Simulation summary

## Sn5S6 (C2/m)
r2SCAN+D3(BJ) results
ΔEf: -0.5 eV atom⁻¹